When ErFe4Al9Si6 (space group P42/nmc, No. 137) is calculated with r2SCAN, the sunlight absorbed by an opaque piece is 46 %, the daylight through a 10 nm film is 14 %, the width of hyperbolic range is 0.00 eV and the mean interband ε2 from 800 to 2500 nm is 25.
When Ba2GeSb2 (space group C2/m, No. 12) is calculated with r²SCAN+rVV10, the sunlight absorbed by an opaque piece is 58 %, the daylight through a 10 nm film is 29 %, the width of hyperbolic range is 0.00 eV and the mean interband ε2 from 800 to 2500 nm is 8.8.